Simulation summary

[r2SCAN] TaRu2Ti (Fm-3m): average volume per atom = 15.1 Å³ per atom